Computed values

Crystal, Space group, Theory, Elastic Debye temperature [K]
Ag2PtZn, No. 99, GGA-PBEsol, 256.9
GeLi2SSe3Sn, No. 8, SevenNet-l3i5 (machine-learned potential), 185.0
PdSeO4, C2/c, GGA-PBEsol, 207.6
CaFeO8S2, No. 12, B3LYP, 458.0
Hg3MgS3Te, No. 31, GGA-PBEsol, 167.5
SrPb2S3, P-3m1, GGA-PBEsol, 251.1
CdHfIn2O6, No. 146, GGA-PBEsol, 370.7
Mg2PdSr, No. 160, GGA-PBEsol, 215.0
Cd2HgMgTe4, No. 156, GGA-PBEsol, 153.8
InNiRuSc, No. 216, GGA-PBEsol, 363.1
AlBa2NbO6, No. 123, GGA-PBEsol, 586.4
Mo2NiRu, No. 123, r²SCAN, 476.2
ordered ZnS0.6Te0.4, No. 5, MACE-MPA-0 (machine-learned potential), 270.3
Cs2Mg3S8Zr2, No. 2, GGA-PBEsol, 228.2
Ca5Se6Sr, No. 12, GGA-PBEsol, 319.9
SrCa2Cd3Se6, C2, PET-OMat-S+D3(BJ) (machine-learned potential), 254.6
Be2HgS4Zn, No. 111, GGA-PBEsol, 350.6
HfNiCu, I4mm, GGA-PBEsol, 321.9
TiCu2, P6/mmm, DFT-LDA, 425.3
CdLi2SnTe4, No. 82, GGA-PBEsol, 146.2
Nb2Ta, No. 65, GGA-PBEsol, 259.9
CaClCs2I3, No. 71, DFT-LDA, 114.2
CaMgO6SrTe, No. 8, SevenNet-0+D3(BJ) (machine-learned potential), 475.9
Ge5IrTi2, No. 21, GGA-PBEsol, 345.3